Simulation summary

LDA predicts that N_{S} (site 1 of 4) in Bi5S4SbTe5 in P3m1 (sublattice concentration 1/12) (remark: doubtful: it includes the strain energy of another functional's geometry) has a substitutional energy of 2.55 eV.
PBEsol gives F substituting for O in Pb2OClI in C2/m (1 in 6) (remark: doubtful) a substitutional energy of -0.27 eV.